Computed values

| Compound | System | Functional | Distance from the Ag atom to its nearest neighbour, N (charge +2) [Å] | Displacement of the Ag atom from the lattice site (charge +2) [Å] | Distance from the Ag atom to its nearest neighbour, N (charge 0) [Å] | Displacement of the Ag atom from the lattice site (charge 0) [Å] |
|---|---|---|---|---|---|---|
| InN | Ag_{In} center | hybrid DFT (HSE06) | 2.06 | 0.87 | 2.22 | 0.07 |